Computed values

Al₃Pd₂RhZr₃ (P6̄2m); optB88-vdW; density of states within about 0.2 eV of the Fermi level: 0.654 states/eV per atom